formula & space group & theory & result \\
\hline
ordered Hf0.5Zr0.5Ag & Cmm2 & MS-PBEl & density of states within about 0.4 eV of the Fermi level 0.513 states/eV per atom \\
Ti4VO8 & C2/m & r2SCAN meta-GGA & density of states within about 0.4 eV of the Fermi level 0.383 states/eV per atom; spin polarisation near the Fermi level 17.10 %; largest spin moment on one atom 1.549 μB \\